When Ti diffusion in bulk bcc Mo is calculated with r²SCAN (remark: this method missed its lab check), the migration barrier of the Ti_Mo–V_Mo complex is 1.49 eV.